Computed values

PtAgIrNb (Pmmm, No. 47), keeping the NbIrRhPt lattice by DFT-PBEsol → average nearest-neighbour interatomic distance 2.736 Å, mean distance between the silver site and the 12 closest atoms 2.751 Å
MgCa2N2 (C2/m, No. 12), (001) biaxial strain, ε∥ = +1%, ε⊥ = 0 by DFT-HSE06 → average nearest-neighbour interatomic distance 2.171 Å, minimum distance from Ca to its nearest neighbors 2.338 Å, d_max from Ca to its first coordination shell 3.074 Å
BeCdSe2 (Cm, No. 8), keeping the MgBeSe2 lattice by DFT-r2SCAN → average nearest-neighbour interatomic distance 2.309 Å, mean distance between the cadmium site and the 4 closest atoms 2.599 Å
ScLaS2 (R-3m, No. 166), keeping the LaYS2 lattice by DFT-r2SCAN → average nearest-neighbour interatomic distance 2.789 Å, mean distance between the scandium site and the 6 closest atoms 2.717 Å
In2BP3 (I-4m2, No. 119), uniaxial strain ∥ [001]: +3%, transverse dimensions constant by DFT-r2SCAN → average nearest-neighbour interatomic distance 2.341 Å, minimum distance from P to its nearest neighbors 2.169 Å, d_max from P to its first coordination shell 2.513 Å
Pt2Y2Te (P-6m2, No. 187), keeping the Y2Ni2Te lattice by DFT-r2SCAN → average nearest-neighbour interatomic distance 2.758 Å, mean distance between the platinum site and the 3 closest atoms 2.324 Å
AlIn3P2Sb2 (P3m1, No. 156), keeping the Ga3AlP2Sb2 lattice by DFT-r2SCAN → average nearest-neighbour interatomic distance 2.468 Å, mean distance between the indium site and the 4 closest atoms 2.572 Å
Sn2Mn2Ca (I4/mmm, No. 139), keeping the BaMn2Sn2 lattice by DFT-PBEsol → average nearest-neighbour interatomic distance 2.877 Å, mean distance between the calcium site and the 16 closest atoms 3.625 Å
Pb2ZrS5Se (P3m1, No. 156), keeping the ZrSn2S5Se lattice by r2SCAN+D3(BJ) → average nearest-neighbour interatomic distance 2.632 Å, mean distance between the lead site and the 6 closest atoms 2.673 Å
hexagonal GaInO3 (P6_3/mmc, No. 194), (11-20) biaxial strain, ε∥ = +1.6%, ε⊥ = 0 by DFT-r2SCAN → average nearest-neighbour interatomic distance 2.012 Å, minimum distance from In to its nearest neighbors 2.209 Å, d_max from In to its first coordination shell 2.227 Å
ZnMg4S5 (I-4m2, No. 119), keeping the Mg4ZnSe5 lattice by DFT-r2SCAN → average nearest-neighbour interatomic distance 2.540 Å, mean distance between the sulfur site and the 4 closest atoms 2.548 Å
YLiSe2 (I4_1/amd, No. 141), keeping the LiYS2 lattice by DFT-HSE06 → average nearest-neighbour interatomic distance 2.707 Å, mean distance between the selenium site and the 6 closest atoms 2.736 Å